Formula & Symmetry & Case & Theory & Result \\
\hline
Co$_3$IrGeSi$_3$ & R3, No. 146 & pressurized to 7.5 GPa & PBE & lowest ω$_{opt}$(Γ) (< 0 if imaginary) 142.1 cm-1 \\
TaW$_3$Se$_5$Te$_3$ & Pm, No. 6 & - & LDA & calculated E$_g$ 0.00 eV \\
KLaRuO4 & I4mm & +4.5% biaxial strain in the (001) plane & PBE & calculated E$_g$ 0.00 eV \\
W2Mo2S7Se & P3m1 & - & GFN1-xTB (tight binding) & lowest ω$_{opt}$(Γ) (< 0 if imaginary) 14.52 cm-1 \\